DFT results

Formula & Symmetry & Case & Functional & Result \\
\hline
CoScSeTe & P3m1 & - & BLYP & D(E) averaged from about 0.2 eV below to about 0.2 eV above EF 0.806 states/eV per atom; average Fermi velocity 2.798 10⁵ m/s \\
Fe3Si & Pm-3m & (1 1 1) surface plane, 8.3 Å film & SevenNet-0 (machine-learned potential) & surface energy 1.47 J m-2 \\